Within rVV10, a 2D slab of SbS2 [No. 12] (2-layer) is found to have a calculated minimum vertical band gap of 1.607 eV.
Within HSE03, N2S3Cl2 [No. 4] is found to have a calculated minimum vertical band gap of 2.719 eV and a hole effective mass mh* harmonically averaged over directions of 2.101 m_0.
TlTaF6 [No. 225] was studied in HSE06 hybrid DFT, where its calculated minimum vertical band gap equals 6.671 eV.
a K2TlBr3(010) slab [No. 71] (16.3 Å slab) was studied in HSE06 hybrid DFT, where its calculated minimum vertical band gap equals 4.626 eV.